First-principles data

In4SeS (Amm2) by PET-MAD-S 1.6 (machine-learned potential) => ΔHf -0.40 eV per atom
zeta-Ta4C3 (R-3m) by PET-OMat-S (machine-learned potential) => mean atomic volume 12.4 Å³/atom
niobium arsenide (I4_1md) by LAK => ΔHf -0.70 eV per atom
Ti8CoIr (P21/m), 2 + 2 superlattice by r2SCAN => near-Fermi-level density of states (DOS, window half-width ≈ 0.4 eV) 1.179 states/eV per atom
NiCuU2P4 (P-4m2), 1:1 superlattice by HISS => theoretical electronic band gap 0.00 eV
germanium disulfide (I-42d) by PET-OMat-S (machine-learned potential) => elastic stiffness c44 20.16 GPa, polycrystalline Poisson's ratio ν (Hill average) 0.211, longitudinal wave speed cL in a polycrystal 3.730 km/s, polycrystalline shear wave velocity 2.258 km/s, θD from the mean sound velocity 252.3 K; vs measured: GeS2 (amorphous): Debye temperature 170 K (low-temperature limit)
Sr2La2CoRh (C2/m), 2 + 2 superlattice by PBEsol => mean atomic volume 30.3 Å³/atom
GaAlIn2N2As2 (Pc), 2:2 superlattice by rSCAN => theoretical electronic band gap 0.00 eV
Pd3Hf (Pm-3m) by PBEsol => near-Fermi-level density of states (DOS, window half-width ≈ 0.4 eV) 0.475 states/eV per atom
NiCoW8 (P4/m), 1:1 superlattice by PBEsol => near-Fermi-level density of states (DOS, window half-width ≈ 0.4 eV) 0.951 states/eV per atom, degree of spin polarisation around EF -6.32 %, largest local magnetic moment (spin contribution) 1.216 μ_B
CdHgSSe (R3m) by Stillinger-Weber (force field) => elastic stiffness c44 24.92 GPa, max. Γ phonon freq. (computed cell) 361.9 cm^-1, polycrystalline Poisson's ratio ν (Hill average) 0.294, longitudinal wave speed cL in a polycrystal 3.784 km/s, polycrystalline shear wave velocity 2.043 km/s, θD from the mean sound velocity 228.1 K
AuPO2 (Pm) by LDA (remark: doubtful: it relaxed to a cell whose proportions differ from the given one's by over 8%) => mean atomic volume 13.7 Å³/atom
Al4Ni2ScLu (C2/m), 2:2 superlattice by r2SCAN => ΔHf -0.69 eV per atom
NbSeTe, 2D slab, two monolayers stacked with a 180° twist, selenium above niobium by LDA => theoretical electronic band gap 0.00 eV
InBi (P21/m), 4 + 4 superlattice by PBEsol => ρ_calc 9.339 g/cm3, mean nearest-neighbour distance 3.080 angstrom, lattice parameter along the a axis 4.578 angstrom, cell length b 5.219 angstrom, lattice constant c 9.640 angstrom, β angle of the conventional unit cell 90.70 deg
MgSrPH (P-6m2) by PET-OMat-S (machine-learned potential) (remark: doubtful: the cell's symmetry or starting geometry may have kept it from a lower structure) => mean atomic volume 18.7 Å³/atom
MgGeSbAs (I2_12_12_1), 3:3 superlattice by PBEsol => ΔHf -0.12 eV per atom
In2Al2PNSb2 (Pmm2), 1 + 1 superlattice by PBEsol => theoretical electronic band gap 0.00 eV
PtPdV6 (Pm-3), 1:1 superlattice by HSE06 => near-Fermi-level density of states (DOS, window half-width ≈ 0.4 eV) 0.830 states/eV per atom
Ca2La2Zn2Al (R-3m), 2 + 2 superlattice by r2SCAN => near-Fermi-level density of states (DOS, window half-width ≈ 0.4 eV) 0.960 states/eV per atom
Ta2Pd (I4/mcm) by WC => reflectivity at 589 nm 59.80 %, real refractive index (589 nm) 3.165, 589 nm extinction coefficient 3.761, real refractive index (193 nm) 1.747, 193 nm extinction coefficient 2.186
Cu2Co8WTa (P-4m2), 1:1 superlattice by EAM (force field) => mean atomic volume 12.4 Å³/atom
CoRuMo (P6_3/mmc) by PBEsol => ΔHf -0.03 eV per atom
RuV5 (Cmmm) by PET-MAD-S 1.6 (machine-learned potential) => incompressibility 157 GPa